{"formula": "gas-phase ion-pair formation e⁻ + W(NtBu)2(NMe2)2 → W(NtBu)2(NMe2)⁺ + NMe2⁻ + e⁻", "xc": "ωB97M-V//ωB97X-D3(BJ)", "remark": "not checked against measurements", "thermodynamic energy threshold E_thr at 0 K [eV]": 9.80}
{"formula": "amorphous oxide with a metal composition of In:Ga:Zn = 2:2:1", "case": "O atom (bonded to 1 In, 1 Ga and 1 Zn; 3.05 Å from the defect) at interstitial H (charge +1; as a hydroxyl; nearest metals In at 2.6 Å, In at 2.8 Å, In at 2.9 Å, In at 3.0 Å and Ga at 3.1 Å)", "xc": "LAK on r2SCAN geometries", "remark": "such values missed their lab check; a learned potential made the glass; the sign means little, as η is near 1", "¹⁷O C_Q [MHz]": -4.29}
{"formula": "orthorhombic Hf0.5Zr0.5O2(100) on amorphous SiO2", "case": "O atom (bonded to 2 Zr at 2.04 to 2.16 Å and 1 Hf at 2.07 Å; 2.4 Å from the defect's centre; 2.9 Å into the orthorhombic Hf0.5Zr0.5O2 from the interface) at an O vacancy (charge 0; 1.8 Å into the orthorhombic Hf0.5Zr0.5O2 from the interface) in a stack", "xc": "PBEsol ΔSCF on HSE06 geometries", "remark": "atoms' shifts narrowly missed their lab check; one small model of the interface; the alloy is an ordered stand-in", "defect-induced shift in the O 1s binding energy of the same atom [eV]": 0.31, "O 1s chemical shift due to initial-state effects, relative to the same atom in the defect-free system [eV]": 0.32, "final-state contribution to the O 1s core-level shift relative to the same atom without the defect [eV]": -0.01}
{"formula": "H_O (one H on an O site) in amorphous In-Ga-Zn oxide with In:Ga:Zn = 3:2:1", "case": "mean value over the sites", "xc": "HSE06 (relaxed in HSE06)", "remark": "a learned potential made the glass; not checked against measurements; leaves out levels buried in the valence band, so may be too shallow; some of its traps are shallow in r2SCAN, and may ionise in a larger cell", "occupied KS defect level relative to the CBM, charge state -1 [eV]": -0.89}
{"formula": "glassy ZrO2", "case": "reaction Zr-O + NH3 → Zr-NH2 + H-O of one molecule with one Zr-O bond, unreacted molecule adjacent to a 2.02 Å bond picked for a low-energy TS, target Zr 6-fold coordinated by O, leaving O 3-fold by Zr at 130° and 132° to the bond", "xc": "r2SCAN+rVV10", "remark": "a learned potential made the glass; other bonds change too", "distance between the attacked Zr and the leaving O [Å]": 2.05, "Zr–N_mol distance at the attacked Zr [Å]": 3.19, "N(molecule)–H(transferred) distance [Å]": 1.03, "O(leaving)–H(transferred) distance [Å]": 2.00}
{"formula": "gas-phase reaction GeCl4 + HCOOH → GeCl3OCHO + HCl", "xc": "ωB97M-V//ωB97X-D3(BJ)", "Eckart transmission coefficient for the highest-energy transition state at 100 °C": 1.2, "Eckart transmission coefficient for the highest-energy transition state at 200 °C": 1.1, "Eckart transmission coefficient for the highest-energy transition state at 300 °C": 1.1, "Eckart transmission coefficient for the highest-energy transition state at 400 °C": 1.1}
{"formula": "amorphous oxide with a metal composition of In:Ga:Zn = 4:1:1", "case": "O atom (bonded to 4 In at 2.10 to 2.31 Å), melt-quench model no. 1, without defects", "xc": "HSE06 on r2SCAN geometries", "remark": "such values missed their lab check; a learned potential made the glass", "¹⁷O C_Q [MHz]": -2.29}
{"formula": "bare (0001)-oriented ruthenium surface", "case": "Cl atom (bonded to Si, and to Ru of the surface) of intact adsorbed SiMe3Cl, areal coverage of 0.99 per square nanometer", "xc": "RPBE ΔSCF on r2SCAN+rVV10 geometries", "remark": "its lab check passed, but had no case like this; at best metastable, as a reacted form is lower", "Cl 2p3/2 XPS peak position on a Fermi-referenced binding-energy scale calibrated with one measured line [eV]": 199.74}
{"formula": "ordered Hf0.5Zr0.5O2", "sg": "P2_1, #4", "case": "Si-for-O substitution (SiO), chemically ordered alloy, host site 2a with 2 Zr/1 Hf/1 O coordination, d_avg = 2.21 Å", "xc": "r2SCAN with HSE06 band edges", "remark": "a further charge may be stable", "q_max (stable charge states) [e]": 6, "lowest stable charge state q [e]": -2}
{"formula": "V_O filled by one H in amorphous Ga-Zn-O, Ga:Zn = 1:5", "case": "H attached to Zn (1.60 Å) and a second Zn (1.70 Å), 2.72 Å from the closest O, charge state q = 0", "xc": "r²SCAN", "remark": "a learned potential made the glass", "H Bader charge [e]": -0.40}
{"formula": "amorphous In-Ga-Zn oxide (In:Ga:Zn = 1:4:1)", "case": "Ga atom (bonded to 5 O; 3.97 Å from the defect) at an O vacancy holding one H (charge +1; as H on metal; the missing O was bonded to 1 In and 2 Ga; nearest metals Ga at 1.9 Å, In at 2.5 Å, Ga at 2.9 Å, Ga at 2.9 Å and Ga at 3.3 Å)", "xc": "LAK on r2SCAN geometries", "remark": "such values missed their lab check; a learned potential made the glass", "⁷¹Ga QCC (C_Q) [MHz]": -10.8}
{"formula": "rutile SnO2", "case": "interstitial Pd (Pd_i)", "xc": "r2SCAN with HSE06 band edges", "remark": "a lower state may be missing; less sure for a partly filled d or f shell; an unsure finite-size correction; the host's gap may be too narrow", "charge-state transition level (3+/4+) referenced to the VBM [eV]": 0.70, "charge-state transition level (3+/4+) under the CBM [eV]": 2.15, "charge-state transition level (2+/3+) referenced to the VBM [eV]": 1.41, "charge-state transition level (2+/3+) under the CBM [eV]": 1.44}
{"formula": "clean Si(001)-2×1", "case": "reaction Ga (adatom) + Si (top layer) → Ga (top layer) + Si (adatom) (an adatom's exchange into the top layer), 2.36 nm² cell", "xc": "r2SCAN+rVV10", "remark": "a bare dimer is flat rather than buckled in some state", "ZPE contribution to the activation energy [eV]": -0.02, "change in zero-point energy on reaction [eV]": 0.00}
{"formula": "amorphous InGaZnO4 with one O atom replaced by N", "case": "O site with Zn–O = 1.91 Å and In–O = 2.16, 2.16, 2.29 Å before defect formation, EF = E_CBM, chemical potentials from ½N2 and ½O2", "xc": "DD-PBE0", "remark": "a learned potential made the glass; not checked against measurements, and a related check on crystals missed; a single hole may be bound too weakly; one site in one model", "E_f (q = 0) [eV]": 4.96}
{"formula": "(001)-oriented polar orthorhombic HfO2 (space group Pca2_1) between short-circuited (110)-oriented tantalum electrodes", "case": "8 cation layers in the film, Ta (bcc, Im-3m) strained to the film's in-plane lattice, sharp-interface monodomain model, P defined with respect to cubic fluorite", "xc": "TASK on r2SCAN+rVV10 geometries", "remark": "the same calculation in HSE06 missed its lab check", "Φn (P pointing away from the interface) [eV]": 1.84, "n-type SBH (polarization into the interface) [eV]": 2.35, "p-type SBH (polarization away from the interface) [eV]": 4.03, "φBp at the interface where P points from the film into the electrode [eV]": 3.52}
{"formula": "β-Si3N4(0001) with surface group densities of 6.0 nm⁻² for NH2 and 6.0 nm⁻² for NH", "case": "etch step (*N)2(*NH)Si(CH3) + HF(g) + H2O(g) → (*N)2(*NH)SiF + CH4(g) + H2O(g) (HF replacing CH3, with H2O as the proton's relay), 1.50 nm² surface cell", "xc": "HSE06-D3(BJ)//r2SCAN+rVV10 with a ωB97M-V cluster correction", "remark": "r2SCAN+rVV10 missed its lab check on barriers", "E_act (adsorbed reactants → TS) [eV]": 2.28, "ΔETS vs. isolated reactants [eV]": 1.08, "reverse barrier from an intermediate [eV]": 3.36}
{"formula": "surface reaction MoO2Cl2(ads) + SiH3(ads) → MoO2Cl(ads) + SiH3Cl(ads) on Si-terminated Mo3Si(110)", "xc": "harmonic transition-state theory on RPBE//rev-vdW-DF2", "log10 k_fwd (s⁻¹ per site, unit coverages) at 200 °C": 3.8, "log10 k_fwd (s⁻¹ per site, unit coverages) at 300 °C": 5.4, "log10 k_fwd (s⁻¹ per site, unit coverages) at 400 °C": 6.5, "log10 of the backward rate constant in site⁻¹ s⁻¹ at 300 °C and unit coverages": -2.0}
{"formula": "Gd,Si-codoped polar orthorhombic (Pca2_1) HfO2 with Gd on 6.25% and Si on 3.12% of the cation sites and compensating vacancies on 1.56% of the O sites", "case": "zero stress, one Hf29Gd2SiO63 SQS supercell, coherent switching, oxygen moving across the cation planes, Pbcm pathway", "xc": "r2SCAN+rVV10", "mean displacement of the anion sublattice relative to the cation sublattice [Å]": 0.741, "effective charge of an anion over its travel [e]": -2.03}
{"formula": "surface reaction Al(N(CH3)2)2(Me-amd)(ads) → Al(N(CH3)2)(Me-amd)(ads) + N(CH3)2(ads) on Al/Rh-terminated RhAl(110)", "case": "Me-amd: N,N'-dimethylacetamidinate", "xc": "harmonic transition-state theory on r2SCAN+rVV10//rev-vdW-DF2", "remark": "the same calculation in rev-vdW-DF2 missed its lab check on barriers; the barrier may be far too high, as the path may not begin at the reactant's lowest pose", "log10 of the forward rate coefficient in s⁻¹ at 200 °C": 5.8, "log10 of the forward rate coefficient in s⁻¹ at 300 °C": 7.2, "log10 of the forward rate coefficient in s⁻¹ at 400 °C": 8.2, "log10 of the backward rate constant in site⁻¹ s⁻¹ at 300 °C and unit coverages": 2.1, "log10 of the reactive sticking probability at 300 °C": 0.0}
{"formula": "aqueous-phase [Ru(C7H6N2)(H2O)5]3+", "case": "octahedral, doublet, ligand bound by 1 ring N, protonated at ring N; ligand, in any protonation state: benzimidazole", "xc": "ωB97M-V/SMD//B3LYP-D4 with 12 explicit outer waters", "total charge on the outer waters from IAO population analysis [e]": 0.90}
{"formula": "TaNCl4* → TaCl4* + N* on ε-TaN(10-11) (N-terminated)", "xc": "r2SCAN+rVV10//rev-vdW-DF2", "remark": "the same calculation in rev-vdW-DF2 missed its lab check; the barrier may be far too high, as the path may not begin at the reactant's lowest pose; only an estimate, as no saddle converged", "Ea from the adsorbed reactant [eV]": 0.57}
{"formula": "amorphous SiO2 with 4.1×10¹⁴ OH/cm²", "case": "WCl5 adsorbed on a full inhibitor layer of (dimethylamino)trimethylsilane (bound by SiMe3(NMe2) + H* → SiC3H9* + C2H7N; 2.8 per nm²), less one molecule per cell,, 1.45 nm² supercell", "xc": "transition-state theory on HSE06-D3(BJ)//r2SCAN+rVV10", "remark": "not checked against measurements; one patch of a glass that a learned potential made; the slab has a lower form; with estimated vibrations", "Arrhenius Ea for molecular desorption at 400 °C [eV]": 0.91, "decadic logarithm of the molecular desorption rate constant in s⁻¹ at 250 °C": 8.5, "decadic logarithm of the molecular desorption rate constant in s⁻¹ at 400 °C": 10.5, "decadic logarithm of the molecular desorption rate constant in s⁻¹ at 550 °C": 11.7}
{"formula": "gas-phase protolysis WH2Cp2 + HCOOH → WH2(HCOO)Cp + CpH", "xc": "ωB97X-D3(BJ)", "d(W–O) of the new bond in the first product [Å]": 2.08, "BO_Mayer(W–O) of the new bond in product 1": 0.99, "Hirshfeld partial charge on the W atom of the first product [e]": 0.33, "H-C distance (new bond, second product) [Å]": 1.11, "Mayer bond order (MBO) of the newly formed H–C bond in the second product": 0.92}
{"formula": "cubic AlAs", "case": "As-on-Al antisite defect (AsAl), lowest-energy structure taken separately for each charge", "xc": "r²SCAN", "remark": "not checked against measurements", "charge-state transition level (+/2+) referenced to the VBM [eV]": 0.38, "dε(+2/+1)/dP, referenced to the VBM [meV/GPa]": 18, "linear pressure coefficient of E_CBM − ε(+2/+1) [meV/GPa]": -37}
{"formula": "zincblende ZnS", "sg": "F-43m, #216", "case": "H–vacancy complex (H_i–V_S), lowest-energy structure taken separately for each charge", "xc": "r²SCAN", "remark": "not checked against measurements", "lowest of the three principal elastic dipole components, charge -1, Fermi level pinned to the VBM (positive = lattice dilation) [eV]": -8.6, "middle of the three eigenvalues of the elastic dipole P, charge state q = -1, Fermi level pinned at the VBM, P > 0 for expansion [eV]": -8.2, "P_max(q = -1, EF = E_VBM), largest eigenvalue of the elastic dipole tensor (positive = expansion) [eV]": -1.5}
{"formula": "a fault with a vector of about [0.67 -0.33 0.16], which began as the Al-rich antiphase boundary on (1 1 1) with displacement vector 1/2[1 -1 1] in CsCl-type IrAl", "xc": "RPBE", "remark": "not checked against measurements; it slid to another displacement vector as it relaxed", "antiphase domain boundary energy at the elemental aluminum chemical potential [J m-2]": -0.214}
{"formula": "amorphous Al2O3 with 7.2×10¹⁴ OH/cm²", "case": "reaction C4H12NOSi* + H2O → C4H13NOSi + OH* at a full inhibitor layer of bis(dimethylamino)dimethylsilane (bound by SiMe2(NMe2)2 + H* → SiC4H12N* + C2H7N; 1.8 per nm²), 1.11 nm² supercell", "xc": "r2SCAN+rVV10", "remark": "one patch of a glass that a learned potential made; the slab has a lower form", "H–O separation at the saddle point for the bond that forms [Å]": 1.11, "O–Al separation at the saddle point for the bond that forms [Å]": 1.94, "dTS(O–H) of the bond cleaved in the reaction [Å]": 1.35, "dTS(O–Al) of the bond cleaved in the reaction [Å]": 2.03, "lower limit on the imaginary-mode wavenumber at the TS [cm^-1]": 340, "zero-point correction to the activation energy measured from the separated reactants [eV]": 0.04}
{"formula": "baddeleyite-type HfO2", "case": "O–Zr complex (O_i–Zr_Hf), net charge 0, oxygen site of coordination number 3, defect symmetry C1", "xc": "HSE06 at r2SCAN's lattice", "O–O bond length at the defect [Å]": 1.450}
{"formula": "amorphous TiO2 with 4.1×10¹⁴ OH/cm²", "case": "reaction O-H* + Ti(NMe2)4 → O-Ti(NMe2)3* + HNMe2 (Ti(NMe2)4 = tetrakis(dimethylamido)titanium) at a full inhibitor layer of bis(dimethylamino)dimethylsilane (bound by SiMe2(NMe2)2 + H* → SiC4H12N* + C2H7N; 2.0 per nm²), 1.46 nm² supercell, gas pressure 10 Pa", "xc": "transition-state theory on optB88-vdW//r2SCAN+rVV10", "remark": "not checked against measurements; one patch of a glass that a learned potential made; with estimated vibrations", "log10(r_net / s⁻¹) per site at 150 °C, competing reactions neglected": 1.0, "log10(r_net / s⁻¹) per site at 250 °C, competing reactions neglected": -0.4, "log10(r_net / s⁻¹) per site at 350 °C, competing reactions neglected": -1.3}
{"formula": "gaseous CoMe(CO)", "case": "name: carbonyl(methyl)cobalt", "xc": "ωB97M-V//ωB97X-D3(BJ)", "remark": "not checked against measurements; the double hybrid and the other functionals disagree; spin-contaminated", "adiabatic electron affinity (EA_a) [eV]": 1.04, "VDE of the anion [eV]": 1.25}
{"formula": "4H-SiC", "sg": "P63mc", "case": "F on C's site next to interstitial F, in its lowest form at each charge", "xc": "HSE", "remark": "not checked against measurements", "formation energy relative to the unstrained crystal at -1.5% hydrostatic volume strain, charge +1, Fermi energy at the valence band edge [meV]": 242, "formation energy relative to the unstrained crystal at +1.5% hydrostatic volume strain, charge +1, Fermi energy at the valence band edge [meV]": -236, "E_form(ε_biax = -2%) − E_form(ε_biax = 0), (001) plane, q = +1, EF = EV [meV]": 619, "E_form(ε_biax = +2%) − E_form(ε_biax = 0), (001) plane, q = +1, EF = EV [meV]": -524, "change in defect formation energy at -1% strain under uniaxial stress along [100] for charge state +1, most favorable orientation, Fermi level at the VBM [meV]": 130, "change in defect formation energy at +1% strain under uniaxial stress along [100] for charge state +1, most favorable orientation, Fermi level at the VBM [meV]": -109}
{"formula": "O⁺ fragment ion production via e⁻ + SnOCl → SnCl + O⁺ + 2e⁻ in the gas phase", "xc": "PBE0-D3(BJ)//ωB97X-D3(BJ)", "remark": "not checked against measurements", "thermodynamic energy threshold E_thr at 0 K [eV]": 17.18}